Computed values

DFT (r2SCAN) run on orthorhombic MgGeZn2SO3 (space group Pmm2, no. 25) finished: calculated energy band gap = 2.74 eV
DFT (PBEsol) run on tetragonal OsNaKO4 (space group I-4, no. 82) finished: effective mass of electrons = 2.66 m_e
DFT (PBEsol) run on tetragonal RbBrF (space group I4/mmm, no. 139) finished: bulk modulus = 22 GPa
DFT (PBEsol) run on rhombohedral Sn3Ni2Cu4Sb3 (space group R32, no. 155) finished: formation energy per atom = -0.13 eV atom⁻¹
DFT (r2SCAN) run on Ga8N5P3 (space group P3m1) finished: formation energy per atom = -0.35 eV atom⁻¹
HISS+SOC run on orthorhombic PbSn3Co2 (space group Fmm2, no. 42) finished: density of electronic states g(E) within roughly 0.2 eV on either side of the Fermi level = 0.302 states/eV per atom
PET-MAD-S 1.6 (machine-learned potential) run on tetragonal Au2RhSc (space group P4/mmm, no. 123) finished: G_VRH = 49.39 GPa, E_VRH = 132.4 GPa, C11 = 186.4 GPa, C12 = 103.3 GPa, C13 = 118.1 GPa, C33 = 193.4 GPa
hybrid DFT (HSE06) run on orthorhombic Al3BP3Sb (space group Pmm2, no. 25), constrained to the Al3BP3As lattice finished: calculated energy band gap = 0.00 eV